Computed values

We ran r²SCAN+rVV10 on the reaction Si-CH3 + H2S → Si-SH + CH4 of one molecule with one Si-CH3 bond in hydrogenated amorphous silicon carbonitride (SiCN:H) with 39% H (modelled as Si36N22C28H54) (at one 1.88 Å bond picked for a low transition state, with the attacked Si bonded to 1 N and 3 C, and the leaving C to 3 H and 1 Si at angles of 106°, 112° and 116° to the bond) (remark: the glass is a bond-switching model) and found that its zero-point contribution to the precursor-state energy (referenced to the gas-phase molecule and pristine glass) is 0.05 eV, its ZPE of the transition state minus that of the free gas and the empty glass is 0.03 eV and its ΔZPE of reaction (free gas + empty glass → reacted glass + gas-phase by-product) is 0.08 eV. When the reaction Si-Si + HF → Si-F + H-Si of one molecule with one Si-Si bond in amorphous Si40C44H60 (SiC:H, [H] = 42 at.%) (at one 2.49 Å bond picked for a low product, with the attacked Si bonded to 1 H, 2 C and 1 Si, and the leaving Si to 3 C and 1 Si at angles of 98°, 107° and 135° to the bond) is calculated with r²SCAN+rVV10 (remark: the glass is a bond-switching model), the zero-point contribution to the precursor-state energy (referenced to the gas-phase molecule and pristine glass) is 0.05 eV, the ZPE of the transition state minus that of the free gas and the empty glass is -0.03 eV and the ZPE-corrected minus uncorrected reaction energy (both measured from the free gas and the empty glass) is 0.07 eV. We ran r²SCAN+rVV10 on the reaction Si-O + HF → Si-F + H-O of one molecule with one Si-O bond in SiO2 glass (single site chosen for a low-energy product: bond length 1.65 Å, Si under attack with 4 O neighbors, departing O with 2 Si neighbors and a bond angle of 157°) (remark: a learned potential made the glass) and found that its zero-point contribution to the precursor-state energy (referenced to the gas-phase molecule and pristine glass) is 0.08 eV, its ZPE of the transition state minus that of the free gas and the empty glass is 0.00 eV and its ZPE-corrected minus uncorrected reaction energy (both measured from the free gas and the empty glass) is 0.11 eV.